hexagonal gallium nitride, lithium on the gallium site, charge 0, spin 1, about Cs symmetry, nucleus: Ga with 4 N at 1.92 to 1.94 Å, 1.94 Å from the atom with the most spin, mean of 3 alike / PBEsol on HSE06 geometries (remark: the isotropic part lacks core polarization) / Fermi contact term for ⁶⁹Ga: -35.3 MHz / Ga-69 dipolar hyperfine constant A$_{dip}$ (A∥ = A$_{iso}$ + 2A_dip): 0.97 MHz
amorphous In-Ga-Zn-O (In:Ga:Zn = 4:2:3), In atom (bonded to 5 O at 2.09 to 2.29 Å), defect-free, melt-quenched sample 1 / HSE06 on r²SCAN geometries (remark: such values missed their lab check, which had only other elements; a learned potential made the glass; the sign means little, as η is near 1) / ¹¹⁵In quadrupolar coupling constant C_Q: 81 MHz
the aqueous equilibrium [Co(H2O)6]³⁺ ⇌ [Co(OH)(H2O)5]²⁺ + H⁺ / ωB97M-V/SMD//B3LYP-D4 with 12 explicit outer waters (remark: this method missed its lab check; the method's mean absolute error on like measurements is 1.6 log units) / pKa (25 °C): 1.0 / standard molar Gibbs energy of reaction at 25 °C: 5.9 kJ mol⁻¹
Σ3 (111)[1$\bar{1}$0] symmetric tilt CSL boundary in CsCl-type NiAl with Ni substituted by Mo, one solute per 0.57 nm² of boundary area / DFT-PBEsol (remark: not checked against measurements) / energy of the solute at its most stable segregation site minus that on a substitutional site in bulk NiAl: -0.40 eV
bare Ir(111), I atom (bonded to Hf, and to 3 Ir of the surface) of intact adsorbed HfI4, coverage 0.98 per nm² / RPBE ΔSCF on r²SCAN+rVV10 geometries (remark: its lab check passed, but had no case like this; partly dissociated, with a bond stretched by over 18%; at best metastable, as a reacted form is lower) / I 3d5/2 binding energy (referenced to the Fermi level, calibrated to one measured line): 620.03 eV
Ag + Ir system (two neutral atoms in free space), lowest electronic state found, head-on collision, vs. center-of-mass energy / scalar-relativistic LDA (remark: not checked against measurements; lacks spin-orbit coupling, which matters here) / distance of closest approach r$_{0}$ at E = 1 eV: 1.917 Å / distance of closest approach r$_{0}$ at E = 3 eV: 1.838 Å / distance of closest approach r$_{0}$ at E = 10 eV: 1.674 Å / distance of closest approach r$_{0}$ at E = 30 eV: 1.466 Å / distance of closest approach r$_{0}$ at E = 100 eV: 1.210 Å
an isolated pair of neutral Be and Nb atoms, lowest electronic state found, the interaction energy over the bare nuclei's repulsion / scalar-relativistic r²SCAN (remark: not checked against measurements) / ratio of the interatomic potential to the unscreened nuclear Coulomb repulsion at 0.8 Å: 0.0288 / ratio of the interatomic potential to the unscreened nuclear Coulomb repulsion at 0.9 Å: 0.0201 / ratio of the interatomic potential to the unscreened nuclear Coulomb repulsion at 1 Å: 0.0139 / ratio of the interatomic potential to the unscreened nuclear Coulomb repulsion at 1.1 Å: 0.00955 / ratio of the interatomic potential to the unscreened nuclear Coulomb repulsion at 1.2 Å: 0.00669 / ratio of the interatomic potential to the unscreened nuclear Coulomb repulsion at 1.3 Å: 0.00485
the reaction Ta(NH3)Cl2* → Ta(HCl)(NH2)Cl* on N-terminated ε-TaN(10-11) / RPBE//rev-vdW-DF2 (remark: further bonds break past the saddle) / barrier height from the adsorbed reactant to the transition state: 2.02 eV
the aqueous equilibrium [Bi(NH3)3(H2O)3]³⁺ + NH3 + H2O ⇌ [Bi(NH3)4(H2O)4]³⁺ / ωB97M-V/SMD//B3LYP-D4 with 12 explicit outer waters (remark: this method missed its lab check; the method's mean absolute error on like measurements is 1.8 log units) / lg K for complex formation at 25 °C: 6.1 / standard molar Gibbs energy of reaction at 25 °C: -34.8 kJ mol⁻¹
Al(CH$_{3}$)* → Al* + CH$_{3}$* on Rh(111) / RPBE//rev-vdW-DF2 / barrier height from the adsorbed reactant to the transition state: 1.38 eV
gaseous La(SiH3)3, name: tris(silyl)lanthanum / ωB97M-V without VV10//ωB97X-D3(BJ) (remark: not checked against measurements) / rotationally averaged electronic polarisability in the static limit: 25.7 Å³
Mo(NH)F/β-Mo$_{2}$N(001) (mixed Mo/N termination) / rev-vdW-DF2 (remark: this method missed its lab check) / formation energy w.r.t. Mo(s) + HF(g) + NH$_{3}$(g) + H$_{2}$(g): -1.44 eV
gaseous HfCl3(OCH2CF3), name: trichloro(2,2,2-trifluoroethoxo)hafnium / ωB97M-V without VV10//ωB97X-D3(BJ) (remark: not checked against measurements) / rotationally averaged electronic polarisability in the static limit: 16.5 Å³
polar o-phase (Pca21) HfO$_{2}$ (110) film with 8 layers of metal ions and vacuum on both sides, polar c axis, 2×1 supercell, clean surfaces / one-shot HSE06 on r²SCAN+rVV10 orbitals and geometries (remark: not checked against measurements; the k-mesh can miss a band edge) / electron affinity from the bulk CBM, averaged over both surfaces: 0.73 eV
S impurity in a Σ3(110) twist boundary of BCC Mo, replacing Mo, 2.37 solute atoms per nm² / LAK + Landauer transport (remark: the same calculation in r2SCAN missed its lab check on pure metals' clean boundaries; the solute changed the boundary's structure; may not be converged) / additional specific resistance due to the solute: 0.166 fΩ m² / specific resistance: 0.957 fΩ m² / mean probability of electron backscattering at the interface: 51.6 % / Landauer conductance per unit area: 0.5386 ×10¹⁵ S/m²
the reaction TiF4(g) + 2 Si2H6(g) → TiSi2(s) + 2 SiF2(g) + 6 H2(g) / CCSD(T) with measured sublimation enthalpies and rev-vdW-DF2's formation energy of the solid / Δ$_{r}$H(298 K): 0.31 eV